First-principles data

HfPtGe (Pnma), (001) surface, 19.1 Å film | WC (remark: doubtful: it includes the strain energy of another functional's geometry) | E$_{surf}$ 2.37 J/m²